DFT results

Q: What does PBEsol give for the band of the C-C stretch of CH3 bonded to C (mixed with the rock of CH3 bonded to C; skeletal bend at C bonded to three C and O; the higher in wavenumber of 2 such; 2 modes per cell) at the reacting site after the step O-HfCl3* + tBuOH → O-HfCl2(OtBu)* + HCl (earlier: HfCl4 binds at O-H and loses Cl as HCl) on hydroxylated α-cristobalite SiO2(101) (single silanols, 4.9 OH/nm²) (1.6 nm² per periodic cell) (remark: not checked against measurements; the product may have lower forms; rough, from few k-points)?
A: The IR intensity per cell summed over both in-plane directions is 34 km/mol.

Q: What does r2SCAN+rVV10 give for the band of the wag of AsH2 bonded to Si (one mode per cell) at the reacting site after the step AsH3(g) → AsH2* + H* (at neighbouring atoms of two dimers in one row (bare Si and bare Ge)) on bare Si(001) slab with the (2×1) reconstruction (2.4 nm² per periodic cell) (remark: not checked against measurements; the product may have lower forms)?
A: The integrated IR absorption intensity per cell, polarised along the surface normal is 4.7 km/mol.